We ran DFT-PBE on Va_V^{0} in Cs2SrV4O12 (P4/mmm, tetragonal) (38-atom cell) and found that its mean outward shift of the defect site's first shell of neighbours is -0.099 Å and its largest shift of a host atom is 0.767 Å.
We ran DFT-PBE on Bi substituting for Si in NbSiC2 (P63mc) (1 in 8) and found that its density of states within about 0.4 eV of the Fermi level is 0.382 states/eV per atom.